First-principles data

MnP-type NiSi (Pnma), +4.5% shear strain between [010] and [100] | optB88-vdW | density of states within about 0.2 eV of the Fermi level: 0.265 states/eV per atom